Computed values

r2SCAN+rVV10 gives Cs3PrPm2S6 in C2/m a nearest neighbours (Pm–S) of 2.85 Å, a nearest neighbours (Pr–S) of 2.88 Å and a nearest neighbours (Cs–S) of 3.47 Å.